Simulation summary

We ran RPBE//rev-vdW-DF2 on the elementary step *CH₂C(O)CHC(CH₂)O → *CH₂CCHC(CH₂)O + *O on the Ni/Si-terminated (010) facet of NiSi in the cell setting with b < a < c and found that its energy barrier for the surface reaction from the adsorbed initial state is 1.51 eV.
When the reaction Mo((CH3)3CN)2(N(CH3)2)2* → Mo((CH3)3CN)2(CH3NCH2)(N(CH3)2)* + H* on Mo(110) precovered with 1.1 (CH3)3CN per nm² (1.75 nm² cell) is calculated with rev-vdW-DF2 (remark: this method missed its lab check on clean surfaces' barriers; an adsorbed state may be short-lived), the energy barrier for the surface reaction from the adsorbed initial state is 0.38 eV.
When the reaction Ru(chd)(CO)3* → Ru(chd)(CO)2* + CO* on Ru(10-15) (chd: 1,3-cyclohexadiene) is calculated with optB88-vdW//rev-vdW-DF2 (remark: the same calculation in rev-vdW-DF2 missed its lab check; it probably has a faster way to split), the energy barrier for the surface reaction from the adsorbed initial state is 0.08 eV and the apparent activation barrier, referenced to the gas-phase reactant is -3.72 eV.
When the reaction Rh(Cp)* → Rh(cyclo[CCHCHCHCH])* + H* on Al/Rh-terminated RhAl(110) is calculated with rev-vdW-DF2 (remark: this method missed its lab check), the energy barrier for the surface reaction from the adsorbed initial state is 1.34 eV.
We ran rev-vdW-DF2 on the reaction cyclo[CCCH2CH2CCHCH2CH2]* → cyclo[CCCH2CH2CHCCH2CH]* + H* on Ir(211) (remark: this method missed its lab check) and found that its energy barrier for the surface reaction from the adsorbed initial state is 0.73 eV.
When the reaction Al(C₂H₅)₃I* → Al(C₂H₅)₂I* + C₂H₅* on Al-terminated γ-TiAl(110) is calculated with rev-vdW-DF2 (remark: this method missed its lab check), the energy barrier for the surface reaction from the adsorbed initial state is 0.50 eV.
We ran r²SCAN+rVV10//rev-vdW-DF2 on the reaction OH* → H* + O* on Rh(111) precovered with 6.0 CH3C per nm² (1.01 nm² cell) (remark: the same calculation in rev-vdW-DF2 missed its lab check on clean surfaces' barriers; the slab's lower magnetic state isn't used) and found that its energy barrier for the surface reaction from the adsorbed initial state is 1.00 eV, its Ea of the reverse step, with the products adsorbed apart as the reference is 1.25 eV and its change in transition-state energy from the clean surface, with both energies relative to the gas is 0.11 eV.
When the dissociation of adsorbed CH₃OH into adsorbed CH₂OH and H on the Co/Si-terminated CoSi(100) surface is calculated with RPBE//rev-vdW-DF2, the energy barrier for the surface reaction from the adsorbed initial state is 1.03 eV and the apparent activation barrier, referenced to the gas-phase reactant is 0.76 eV.
We ran optB88-vdW//rev-vdW-DF2 on the reaction hfac* → CF2C(O)CHC(CF3)O* + F* on Al-terminated θ-CuAl2(001) (hfac: hexafluoroacetylacetonate) (remark: the same calculation in rev-vdW-DF2 missed its lab check; the surface itself rearranges) and found that its energy barrier for the surface reaction from the adsorbed initial state is 0.46 eV.
When the loss of one Cl atom from adsorbed SiH₂Cl₂ to the Cu(111) surface, leaving SiH₂Cl* and Cl* is calculated with RPBE//rev-vdW-DF2 (remark: the reactant is unbound in this method, so this means little), the energy barrier for the surface reaction from the adsorbed initial state is 0.54 eV.
We ran RPBE//rev-vdW-DF2 on the transfer of one chlorine atom from adsorbed Al(CH₃CH(CH₂)CH₃)Cl₂ to the Al/Sc-terminated Al₃Sc(111) surface leaving adsorbed Al(CH₃CH(CH₂)CH₃)Cl and found that its energy barrier for the surface reaction from the adsorbed initial state is 0.08 eV and its apparent activation barrier, referenced to the gas-phase reactant is -0.54 eV.
When the dissociation of adsorbed CH₃CH(CH₃)NCCH₃ into adsorbed CH₃CH(CH₃)NCCH₂ and H on the Al/Ni-terminated NiAl(110) surface is calculated with optB88-vdW//rev-vdW-DF2 (remark: the same calculation in rev-vdW-DF2 missed its lab check), the energy barrier for the surface reaction from the adsorbed initial state is 1.18 eV.
When the reaction AlH(N(CH3)2)* → Al(N(CH3)2)* + H* on Al-terminated Al3Ta(110) is calculated with rev-vdW-DF2 (remark: this method missed its lab check; the top lies below the separated reactants or products), the energy barrier for the surface reaction from the adsorbed initial state is 0.74 eV.
We ran optB88-vdW//rev-vdW-DF2 on breakdown of CCC already adsorbed on Si-terminated CoSi₂(111) into C2* and adsorbed C (remark: the same calculation in rev-vdW-DF2 missed its lab check; the surface itself rearranges) and found that its energy barrier for the surface reaction from the adsorbed initial state is 0.85 eV.
When the reaction CH4* → CH3* + H* on Si-terminated Mo3Si(110) is calculated with r²SCAN+rVV10//rev-vdW-DF2 (remark: the same calculation in rev-vdW-DF2 missed its lab check; the barrier may be too low, as DFT didn't follow the whole path), the energy barrier for the surface reaction from the adsorbed initial state is 1.12 eV and the apparent activation barrier, referenced to the gas-phase reactant is 0.95 eV.
We ran r²SCAN+rVV10//rev-vdW-DF2 on SiH₂SiH₂(ads) → 2 SiH₂(ads) on NiSi₂(111) with Si termination (remark: the same calculation in rev-vdW-DF2 missed its lab check) and found that its energy barrier for the surface reaction from the adsorbed initial state is 1.25 eV.
We ran optB88-vdW//rev-vdW-DF2 on the splitting of SiCl₂N(CH₃)₂* into N(CH₃)₂* and SiCl₂* on the silicon-terminated (021) face of ZrSi₂ (c the shortest axis, b the longest) (remark: the same calculation in rev-vdW-DF2 missed its lab check) and found that its energy barrier for the surface reaction from the adsorbed initial state is 0.61 eV.
When the elementary step cyclo[C(CCH)CHCHCHCH]* → cyclo[C(CCH)CCHCHCH]* + H* on the Al/Ir-terminated IrAl(110) surface is calculated with RPBE//rev-vdW-DF2, the energy barrier for the surface reaction from the adsorbed initial state is 0.50 eV.
We ran rev-vdW-DF2 on SiBrCH₃* → CH₃* + SiBr* on the Si-terminated (101̄1) surface of hexagonal MoSi₂ (remark: this method missed its lab check) and found that its energy barrier for the surface reaction from the adsorbed initial state is 1.18 eV.
When Mo(NH)F₄* → Mo(NH)F₃* + F* on the Mo/N-terminated β-Mo₂N(001) surface is calculated with rev-vdW-DF2 (remark: this method missed its lab check), the energy barrier for the surface reaction from the adsorbed initial state is 0.62 eV.
We ran RPBE//rev-vdW-DF2 on dissociation of adsorbed SiClF₂ into adsorbed SiF₂ and an adsorbed Cl atom on Si-terminated IrSi(011) (axes b < a < c) and found that its energy barrier for the surface reaction from the adsorbed initial state is 0.09 eV.
We ran optB88-vdW//rev-vdW-DF2 on breakdown of CH₂C already adsorbed on Al-terminated Al₃Ti(110) into CH₂* and adsorbed C (remark: the same calculation in rev-vdW-DF2 missed its lab check; the saddle has no imaginary mode on a rigid slab) and found that its energy barrier for the surface reaction from the adsorbed initial state is 1.46 eV.
When the elementary step *HI → *H + *I on the Al/Co-terminated (110) surface of CoAl is calculated with r²SCAN+rVV10//rev-vdW-DF2 (remark: the same calculation in rev-vdW-DF2 missed its lab check; the saddle is mainly another motion than the bond's breaking; the slab's lower magnetic state isn't used), the energy barrier for the surface reaction from the adsorbed initial state is 0.03 eV and the apparent activation barrier, referenced to the gas-phase reactant is -0.74 eV.
When CH₂CHCH(a) → CHCHCH(a) + H(a) on the Al-terminated (100) face of RuAl is calculated with RPBE//rev-vdW-DF2, the energy barrier for the surface reaction from the adsorbed initial state is 1.45 eV.